Within DFT-r2SCAN, LuCuGe [P6₃/mmc] (spin-unpolarized) is found to have a formation energy from the elements of -0.69 eV/atom.